- hydrogen interstitial (H_i) in the vicinity of the monolayer WSe$_2$/a-HfO$_2$ interface, 6.7 Å into the amorphous HfO2 from interface 2, bonded to 1 O at charge +1, bonded to 2 Hf at charge -1, Fermi level at the VBM of monolayer WSe2, against H2 molecules: HSE06+D3(BJ) (remark: one site in one model; not checked against measurements) E$_{form}$(q = +1) -0.78 eV, E$_{form}$(q = -1) 2.06 eV
- HfO$_2$ (polar orthorhombic Pca2₁) doped with Mg on 3.12% of the cation sublattice and charge-balanced by vacancies on 1.56% of O sites, (111) film, 0% biaxial strain, one Hf$_{31}$MgO$_{63}$ SQS: r2SCAN meta-GGA (remark: not checked against measurements) one third of the trace of the static dielectric tensor at fixed strain 21.5, out-of-plane static dielectric constant at fixed strain 21.7, average high-frequency dielectric constant ε$_∞$ 4.63, κ along the long axis a (static, fixed strain) 19.0, ε$_b$ at fixed strain (static) 23.1, static k value along the polar c axis at fixed strain 22.4
- Si(100)-(2×1):H,OH with one of each on every dimer and all OH along the same edge of the row, surface O atom (bonded to H and Si, and to B of the adsorbate; donating an H bond to O; 0.1 Å below the adsorbate-free surface's top heavy atom) beside intact adsorbed BCl3, at a coverage of 0.85/nm²: r2SCAN+rVV10 (remark: at best metastable, as a reacted form is lower) bonded O–H distance 0.99 Å, bonded O–Si distance 1.77 Å, bond length between surface O and adsorbate B 1.52 Å, hydrogen-bond distance from the donated H to the O acceptor 1.82 Å
- protonolysis reaction Al(CH$_3$)$_3$ + CH$_3$CH(CH$_3$)OH → Al(CH$_3$CH(CH$_3$)O)(CH$_3$)$_2$ + CH$_4$ in the gas phase: transition-state theory with Eckart tunneling on PBE0-D3(BJ)//ωB97X-D3(BJ) (remark: the same calculation in ωB97M-V missed its lab check on rates; overstated, as the saddle lies below the reactants) log10 k$_{HPL}$ at 100 °C (k in cm³/molecule/s) -11.3, log10 k$_{HPL}$ at 200 °C (k in cm³/molecule/s) -12.1, log10 k$_{HPL}$ at 300 °C (k in cm³/molecule/s) -12.6, log10 k$_{HPL}$ at 400 °C (k in cm³/molecule/s) -12.9
- reaction Fe(CO)(NO)$_2$(g) + e⁻ → Fe(CO)(NO)⁺(g) + NO(g) + 2e⁻: r2SCAN-D4//ωB97X-D3(BJ) (remark: not checked against measurements; a ground state's spin is unsure) thermochemical threshold at 0 K 10.12 eV
- amorphous SiO2 with 4.1 OH per nm², HfCl4 adsorbed on a full inhibitor layer of benzotriazole (bound by benzotriazole + OH* → C6H4N3* + H2O; 2.1 per nm²), 1.45 nm² cell: HSE06-D3(BJ)//r2SCAN+rVV10 (remark: not checked against measurements; one patch of a glass that a learned potential made; the slab has a lower form) energy of molecular adsorption, with negative values meaning bound -1.18 eV
- second transition structure in the reaction where the OH⁻ anion cleaves the Si–N bond of Si(NH$_2$)(OH)$_2$–NHSiH$_3$ (a molecular model of silicon nitride) in water, 3 further explicit waters, etchant at 1 mol/L, associative path; at this point: H transfer: B3LYP-D4/C-PCM silicon–nitrogen separation along the bond to the leaving group 1.741 Å, imaginary frequency magnitude 775 cm⁻¹
- clean surface of amorphous InGaZnO$_4$ following hydrogen adsorption to a coverage of 12.0 atoms/nm², 1.16 nm^2 surface supercell: r2SCAN+rVV10 (remark: a rebuilt layer, which a real surface needn't reach; one patch of a glass that a learned potential made) average Bader charge before modification on lifted surface Ga bonded to 1 added H 1.96 e, ⟨q$_{Bader}$⟩ after modification, lifted surface Ga bonded to 1 added H 1.70 e, initial mean length of the Ga–O back bonds that survive modification, for surface Ga that ends up lifted and bonded to 1 added H 1.837 Å, average post-modification Ga–O bond distance over the unbroken backbonds of lifted surface Ga coordinated to 1 added H 1.882 Å
- pristine RuAl(110), surface Ru atom (bonded to 6 Al and 4 Ru, and to C and Al of the adsorbate; 0.2 Å above the adsorbate-free surface's top heavy atom; one of 2 alike) beside intact adsorbed AlMe3, at a coverage of 1.00/nm²: RPBE ΔSCF on r2SCAN+rVV10 geometries (remark: its lab check passed, but had no case like this; its calibration, in a metal, may not carry over) Fermi-referenced Ru 3d5/2 XPS binding energy calibrated to a single measured peak 278.93 eV
- vapor-phase elimination of atomic H from WHF$_5$ to give WF$_5$: ωB97M-V//ωB97X-D3(BJ) (remark: not checked against measurements) bond strength (BDE, 0 K) 1.91 eV
- gaseous Ru(EtCp)Me, name: (ethylcyclopentadienyl)(methyl)ruthenium: ωB97M-V without VV10//ωB97X-D3(BJ) permanent dipole moment (PDM) 1.38 D
- RhAl (space group Pm$\bar{3}$m, #221), rhodium-site nickel (Ni$_{\mathrm{Rh}}$): RPBE (remark: not checked against measurements) formation energy relative to the most stable Ni site in the extreme Rh-rich limit, where a native defect has zero formation energy 1.14 eV, formation energy relative to the most stable Ni site in the extreme Al-rich limit, where a native defect has zero formation energy 0.00 eV, E$_f$ − E$_f$,min for Ni sites at mid-range chemical potentials 0.00 eV
- amorphous indium gallium zinc oxide with an atomic ratio of In:Ga:Zn = 3:1:1, Zn atom (neighbours O at 1.91, 1.94, 1.98 and 2.15 Å; H at 1.98 Å; nearest metal Zn at 2.82 Å; 1.98 Å from the defect) at an O vacancy holding two H (charge +1; as two H on metals; the missing O was bonded to 1 In and 3 Zn; nearest metals Zn at 2.0 Å, Zn at 2.1 Å, In at 2.2 Å, Zn at 2.8 Å and Zn at 3.3 Å): r2SCAN meta-GGA (remark: a learned potential made the glass; the structure isn't a minimum in HSE06; this form is never the stable one in HSE06) spin-up minus spin-down s-electron count in the atomic PAW sphere -0.011 electrons, spin-up minus spin-down p occupancy of the atom's PAW sphere -0.005 electrons, d-orbital spin population in the atom's PAW sphere 0.063 electrons
- HBr(ads) → Br(ads) + H(ads) on Mo(110) with 6.2 Br atoms per nm² preadsorbed, cell cross-section 1.12 nm^2: harmonic transition-state theory on RPBE//rev-vdW-DF2 (remark: the saddle is mainly another motion than the bond's breaking; the reactant is unbound in this method, so this means little) log10 of the forward rate constant in s⁻¹ at 200 °C 13.0, log10 of the forward rate constant in s⁻¹ at 300 °C 13.1, log10 of the forward rate constant in s⁻¹ at 400 °C 13.1
- IrAl (space group Pm$\bar{3}$m, #221), free-standing [111] nanowire (d = 0.57 nm), Al$_5$Ir$_5$ per period, 10 atoms in total: PBEsol on rescaled r2SCAN geometries theoretical energy gap 0.08 eV
- oxygen vacancy in amorphous In–Ga–Zn–O (In:Ga:Zn = 1:3:6), model 3 (154 atoms/cell): r2SCAN + transition-state theory (remark: a learned potential made the glass; not checked against measurements) log10 of the defect diffusion coefficient in cm²/s at 100 °C, with the Fermi level at the CBM and trapping at charge 0 -21.2, log10 of the defect diffusion coefficient in cm²/s at 200 °C, with the Fermi level at the CBM and trapping at charge 0 -16.8, log10 of the defect diffusion coefficient in cm²/s at 300 °C, with the Fermi level at the CBM and trapping at charge 0 -14.0, log10 of the defect diffusion coefficient in cm²/s at 400 °C, with the Fermi level at the CBM and trapping at charge 0 -12.1